Relaxed structures from a DFT study of an ordered monolayer of the aminosilane C22H49NSi (O-H* + R-SiMe2(NMe2) → O-SiMe2R* + HNMe2, R = octadecyl) on hydroxylated monoclinic ZrO2(-111), with 4.5 bridging OH per nm²; 2.25 molecules per nm², 1 per cell

They can include metastable forms, forms that only their symmetry keeps from distorting, and reference structures, such as a clean host or a free molecule. Many lattices were held, and may come from another functional. Learned potentials proposed many of the starting structures, and made any amorphous part.

A slab (20 C, 46 H, 26 O, 1 Si and 12 Zr atoms), relaxed in rev-vdW-DF2 with the first 15 atoms held:
105
Lattice="6.3199 3.705 0 -5.6504 3.705 0 0 0 54" pbc="T T F"
H 0.136 2.003 1
H 1.789 6.415 1.13
O -0.314 2.756 1.398
O -4.024 3.33 1.663
O 5.015 4.129 2.314
Zr -2.287 2.354 2.646
O -1.501 4.382 2.629
O 2.496 4.404 2.56
Zr 3.741 2.632 3.044
Zr 0.575 3.813 3.099
O 1.75 2.014 3.175
Zr 0.501 0.401 3.404
O 0.239 5.845 3.742
O -0.659 2.231 4.025
O -3.4 3.07 4.239
O 3.781 2.994 5.004
O 1.026 3.877 5.318
O 0.248 0.311 5.549
Zr -0.104 5.735 5.876
Zr -0.255 2.314 6.147
O -1.397 4.169 6.13
Zr -3.362 3.523 6.287
O -2.232 1.73 6.394
Zr 2.778 3.862 6.618
O 1.81 1.845 6.932
O 1.643 5.676 7.095
O 4.578 3.017 7.475
O -0.231 2.659 8.185
O -3.077 3.589 8.512
O 2.456 3.719 8.753
Zr 1.512 1.718 9.103
O 0.016 5.144 9.41
Zr 4.543 3.267 9.469
Zr 2.039 5.698 9.462
O -5.392 3.855 9.593
Zr -1.259 3.538 9.672
O -2.175 1.618 9.987
O -2.361 5.385 10.212
O 0.448 2.755 10.776
H 0.983 3.48 11.186
O 1.806 5.376 11.443
H 5.334 4.092 11.968
H -1.036 6.132 12.136
H -3.751 4.627 12.428
C 5.293 3.175 12.587
Si 1.373 6.161 12.836
H -2.685 3.42 13.213
C -3.711 3.827 13.187
H 0.04 3.456 13.38
H 4.816 3.47 13.536
H -3.903 4.293 14.17
H 2.302 4.343 14.198
C 0.159 3.996 14.341
C 1.369 4.938 14.27
H -1.121 1.613 14.492
H -0.769 4.587 14.473
H 1.452 5.507 15.218
H 1.186 2.371 15.321
C -0.943 2.009 15.509
C 0.257 2.956 15.461
H 4.151 3.2 15.52
H -1.855 2.578 15.773
H 0.135 0.265 16.202
H 0.371 3.47 16.436
C -0.769 0.841 16.483
C 4.347 3.604 16.532
H -2.469 4.777 16.481
H 3.44 4.178 16.803
H -0.212 5.58 17.244
H -0.568 1.234 17.499
H -3.546 2.671 17.486
C -2.325 5.179 17.504
C -1.133 6.138 17.501
H 2.401 2.038 17.739
H -1.261 3.445 18.244
H 4.678 2.824 18.526
C -3.378 3.071 18.507
C -2.176 4.018 18.488
H 1.746 4.242 18.501
H -4.292 3.641 18.76
H 4.017 5.043 19.234
H 0.73 2.125 19.526
H -2.016 4.422 19.507
C 1.905 4.662 19.514
C 3.102 5.613 19.486
H 0.986 5.234 19.748
H 2.985 2.954 20.289
H -3.047 2.311 20.504
C 0.872 2.553 20.539
C 2.06 3.517 20.517
H 5.993 3.757 20.557
H -0.054 3.115 20.762
H -3.696 4.555 21.324
C 1.03 1.416 21.55
H 2.206 3.938 21.531
C -0.159 0.453 21.576
H -0.672 5.317 21.55
H -1.079 1.012 21.836
H 1.612 6.148 22.29
H 1.175 1.845 22.561
C -0.498 5.734 22.556
C 0.689 6.698 22.551
H 4.226 2.541 22.863
H -0.336 4.889 23.244
H 0.85 7.097 23.569

A slab (20 C, 46 H, 26 O, 1 Si and 12 Zr atoms), relaxed in rev-vdW-DF2 with the first 15 atoms held:
105
Lattice="6.3199 3.705 0 -5.6504 3.705 0 0 0 54" pbc="T T F"
H 0.136 2.003 1
H 1.789 6.415 1.13
O -0.314 2.756 1.398
O -4.024 3.33 1.663
O 5.015 4.129 2.314
Zr -2.287 2.354 2.646
O -1.501 4.382 2.629
O 2.496 4.404 2.56
Zr 3.741 2.632 3.044
Zr 0.575 3.813 3.099
O 1.75 2.014 3.175
Zr 0.501 0.401 3.404
O 0.239 5.845 3.742
O -0.659 2.231 4.025
O -3.4 3.07 4.239
O 3.803 3.045 4.991
O 1.036 3.897 5.317
O 0.242 0.321 5.553
Zr -0.099 5.739 5.856
O -1.413 4.165 5.98
Zr -0.273 2.335 6.181
Zr -3.354 3.571 6.273
O -2.211 1.732 6.495
Zr 2.767 3.853 6.601
O 1.783 1.888 6.915
O 1.655 5.701 7.101
O 4.488 2.831 7.46
O -0.166 2.976 8.195
O -2.94 3.697 8.426
O 2.476 3.796 8.743
O 0.191 0.266 8.948
Zr 1.558 1.771 9.11
Zr 2.097 5.848 9.294
Zr 4.592 3.363 9.394
Zr -1.261 3.625 9.74
O -2.147 1.64 9.937
O 0.21 5.305 9.888
O -2.272 5.503 10.156
O 0.41 2.615 10.781
O -3.828 3.395 10.961
H 0.958 3.111 11.42
H -0.692 0.969 12.244
H -0.518 6.646 12.23
H 2.803 4.492 12.266
Si -4.367 3.146 12.504
H 1.032 4.553 12.627
C 5.806 3.687 12.697
C 2.017 4.993 12.859
H -1.35 3.219 13.029
H -3.061 5.071 13.373
C -3.246 4.039 13.733
H 5.514 3.743 13.762
H 2.228 4.781 13.917
C -1.914 3.317 13.981
H -2.107 2.277 14.307
H 0.783 2.989 14.364
H -3.791 4.143 14.693
H -0.756 5.013 14.666
C -1.017 3.995 15.017
C 0.266 3.216 15.314
H 3.055 3.283 15.322
H 0.011 2.234 15.758
H 1.303 5.024 15.895
H -1.591 4.138 15.954
C 1.218 3.974 16.242
C 2.62 3.371 16.338
H 5.431 3.654 16.274
H 2.557 2.336 16.723
H 3.586 5.238 16.856
C 3.559 4.191 17.222
C 4.985 3.646 17.29
H -4.208 3.971 17.279
H 0.774 4.037 17.255
H -0.688 6.288 17.598
H -0.446 1.798 17.965
C -0.439 0.727 18.247
H 3.14 4.243 18.247
C -4.647 3.929 18.297
H -1.878 4.261 18.314
H 1.681 6.564 18.582
H 1.874 2.087 18.978
H -0.874 0.683 19.265
C -2.325 4.224 19.328
C -3.768 4.721 19.264
H 0.444 4.577 19.353
H -2.316 3.156 19.62
H -1.46 6.091 19.999
H 1.437 0.974 20.279
C -1.451 5.024 20.295
C -0.007 4.528 20.364
H 2.754 4.846 20.397
H 0.002 3.458 20.647
H 0.861 6.387 21.05
H -1.899 4.988 21.308
C 0.864 5.318 21.34
H -1.222 1.416 21.441
C 2.306 4.817 21.411
H 2.311 3.75 21.711
H -3.131 2.975 22.057
H 0.412 5.277 22.35
C -1.697 1.393 22.436
C 3.187 5.619 22.369
H 4.651 4.054 22.79
H -1.074 1.996 23.116
H 2.737 5.599 23.379

A slab (20 C, 46 H, 26 O, 1 Si and 12 Zr atoms), relaxed in rev-vdW-DF2 with the first 15 atoms held:
105
Lattice="6.3199 3.705 0 -5.6504 3.705 0 0 0 54" pbc="T T F"
H 0.136 2.003 1
H 1.789 6.415 1.13
O -0.314 2.756 1.398
O -4.024 3.33 1.663
O 5.015 4.129 2.314
Zr -2.287 2.354 2.646
O -1.501 4.382 2.629
O 2.496 4.404 2.56
Zr 3.741 2.632 3.044
Zr 0.575 3.813 3.099
O 1.75 2.014 3.175
Zr 0.501 0.401 3.404
O 0.239 5.845 3.742
O -0.659 2.231 4.025
O -3.4 3.07 4.239
O 3.792 3.013 4.996
O 1.036 3.897 5.324
O 0.237 0.314 5.558
Zr -0.091 5.734 5.85
O -1.409 4.165 6.022
Zr -0.283 2.34 6.188
Zr -3.36 3.554 6.281
O -2.229 1.722 6.44
Zr 2.769 3.856 6.604
O 1.768 1.871 6.911
O 1.645 5.694 7.133
O 4.536 2.871 7.454
O -0.226 2.843 8.235
O -2.975 3.66 8.425
O 2.444 3.745 8.715
Zr 1.513 1.782 9.075
O 0.262 0.168 9.278
Zr 4.59 3.253 9.4
Zr 2.109 5.777 9.354
O -2.135 1.511 9.83
Zr -1.351 3.536 9.829
O 0.178 5.2 9.884
O -2.335 5.455 10.161
O 0.401 2.562 10.837
O -3.327 3.13 11.067
H -3.793 3.883 11.48
H 3.215 3.216 12.095
H 2.396 4.813 12.116
Si 0.786 2.892 12.434
H -0.807 4.771 12.424
C 2.411 3.805 12.562
H 0.052 0.613 13.196
C -0.557 3.992 13.175
H -1.491 3.422 13.348
C 0.875 1.304 13.447
H -3.82 4.466 13.354
H 2.674 3.936 13.622
H 4.636 2.83 13.815
H 0.924 5.073 14.372
H 0.769 1.567 14.515
C -0.119 4.72 14.468
C -1 5.936 14.743
H 4.28 4.894 14.888
H -2.047 5.612 14.902
H -0.131 4.02 15.326
H 0.497 7.131 15.754
C 5.082 3.155 15.881
H -2.684 3.397 15.867
C 4.223 4.423 15.889
H 3.16 4.135 16.024
H -0.698 2.117 16.773
C -1.738 1.77 16.934
H 2.232 1.94 16.865
C -2.695 2.962 16.886
H -0.643 6.344 16.856
H -3.73 2.598 17.047
H -1.361 4.441 17.731
H -1.757 1.32 17.945
C 2.266 1.503 17.883
C -2.383 4.053 17.907
H 1.496 4.171 17.864
H 1.25 1.107 18.077
H 3.593 3.011 18.691
C 2.583 2.606 18.893
H -2.367 3.61 18.921
C 1.568 3.749 18.887
H 0.813 6.437 18.869
H 0.562 3.348 19.12
H 2.912 5.273 19.63
H -0.548 1.266 19.883
H 2.634 2.168 19.91
C 1.911 4.867 19.872
C 0.893 6.006 19.887
H -0.11 5.601 20.124
H -4.086 3.828 20.635
H -1.209 3.505 20.841
C -0.462 0.837 20.901
C -5.083 3.413 20.88
H 1.999 4.441 20.891
H 4.861 4.123 21.14
H 0.873 2.362 21.664
C -0.133 1.956 21.889
C -1.155 3.094 21.867
H 1.329 6.687 21.896
H -2.158 2.683 22.082
H 0.151 4.661 22.641
H -1.584 5.028 22.796
H -0.071 1.538 22.913
C -0.837 4.219 22.85
H -0.82 3.846 23.887

A slab (4 H, 26 O and 12 Zr atoms), relaxed in rev-vdW-DF2 with the first 15 atoms held:
42
Lattice="6.3199 3.705 0 -5.6504 3.705 0 0 0 54" pbc="T T F"
H 0.136 2.003 1
H 1.789 6.415 1.13
O -0.314 2.756 1.398
O -4.024 3.33 1.663
O 5.015 4.129 2.314
Zr -2.287 2.354 2.646
O -1.501 4.382 2.629
O 2.496 4.404 2.56
Zr 3.741 2.632 3.044
Zr 0.575 3.813 3.099
O 1.75 2.014 3.175
Zr 0.501 0.401 3.404
O 0.239 5.845 3.742
O -0.659 2.231 4.025
O -3.4 3.07 4.239
O 3.78 2.992 5.003
O 1.027 3.878 5.317
O 0.246 0.312 5.548
Zr -0.101 5.733 5.869
O -1.396 4.168 6.126
Zr -0.258 2.313 6.152
Zr -3.362 3.527 6.289
O -2.233 1.731 6.402
Zr 2.77 3.862 6.614
O 1.806 1.844 6.934
O 1.64 5.682 7.096
O 4.578 3.01 7.463
O -0.226 2.673 8.192
O -3.067 3.604 8.523
O 2.456 3.721 8.74
Zr 1.517 1.724 9.119
Zr 4.545 3.276 9.441
O 0.026 5.154 9.443
Zr 2.051 5.706 9.465
O 0.257 0.152 9.598
Zr -1.249 3.545 9.69
O -2.178 1.609 9.982
O -2.346 5.407 10.225
O 0.457 2.76 10.775
H 1.019 3.457 11.197
O 1.894 5.362 11.461
H 1.156 5.648 12.026
